Calculated properties

single Ar atom on free-standing monolayer 1H-WSe2 with two Se vacancies, one per face, as close together as possible; HSE06-D3(BJ) on r2SCAN+rVV10 geometries (remark: r2SCAN+rVV10 missed its lab check on the few such cases measured); adsorption energy (in its physisorption well, negative if bound) -0.194 eV
atomic S on the Si-terminated IrSi(011) surface, axes b < a < c, 1.3 S atoms/nm², most stable site; rev-vdW-DF2 (remark: this method missed its lab check on pure metals); adsorption energy (S taken from gaseous H2S minus H2, negative if exothermic) -1.27 eV
atomic C on ferromagnetic Co(0001) facets, 2.1 C atoms/nm², most stable site; r2SCAN+rVV10 on rescaled rev-vdW-DF2 geometries (remark: the same calculation in rev-vdW-DF2 missed its lab check on pure metals); adsorption energy (C taken from gaseous CH4 minus 2 H2, negative if exothermic) 2.52 eV
adsorbed H atom on the W(100) surface, 1.2 H atoms/nm², most stable site; rev-vdW-DF2 (remark: this method missed its lab check on pure metals); adsorption energy (H taken from gaseous ½ H2, negative if exothermic) -0.88 eV
atomic N adsorbate on the Si-terminated NbSi2 (10-12) facet, 1.0 N atoms/nm², most stable site; rev-vdW-DF2 (remark: this method missed its lab check on pure metals); adsorption energy (N taken from gaseous NH3 minus 3/2 H2, negative if exothermic) -0.45 eV
atomic H on the Si-terminated C49-TiSi2(021) surface, axes a < c < b, 1.2 H atoms/nm², most stable site; BEEF-vdW on rescaled rev-vdW-DF2 geometries (remark: the same calculation in rev-vdW-DF2 missed its lab check on pure metals; the real surface would probably be partly covered by its own adatoms); adsorption energy (H taken from gaseous ½ H2, negative if exothermic) -0.26 eV
adsorbed S atom on the Rh(110) surface, 1.6 S atoms/nm², most stable site; RPBE on rescaled rev-vdW-DF2 geometries (remark: the same calculation in rev-vdW-DF2 missed its lab check on pure metals); adsorption energy (S taken from gaseous H2S minus H2, negative if exothermic) -1.81 eV
atomic N on ferromagnetic Ni(111) facets, 2.1 N atoms/nm², most stable site; rev-vdW-DF2 (remark: this method missed its lab check on pure metals); adsorption energy (N taken from gaseous NH3 minus 3/2 H2, negative if exothermic) 0.57 eV
one H2 molecule on free-standing monolayer 1H-MoSe2 with one Se vacancy in the upper face; RPBE-D3(0) on r2SCAN+rVV10 geometries (remark: r2SCAN+rVV10 missed its lab check on the few such cases measured; the molecule can also react with the sheet); adsorption energy (in its physisorption well on the upper side, negative if bound) -0.097 eV
clean InAs(001) β2(2×4), reaction Sb2(g) → Sb2* (adsorption of a growth species), 2.96 nm² cell; HSE06-D3(BJ)//r2SCAN+rVV10 (remark: not checked against measurements); adsorption energy (negative if bound) -2.25 eV
clean (110)-oriented GaSb surface, reaction P2(g) → P2* (adsorption of a growth species), 1.58 nm² cell; HSE06-D3(BJ)//r2SCAN+rVV10 (remark: not checked against measurements; includes a rearrangement of the surface); adsorption energy (negative if bound) -1.57 eV
bare A face of GaAs(111) reconstructed with 2×2 periodicity, reaction GaCl(g) → GaCl* (adsorption of a growth species), 1.66 nm² cell; r2SCAN+rVV10 (remark: not checked against measurements); adsorption energy (negative if bound) -0.03 eV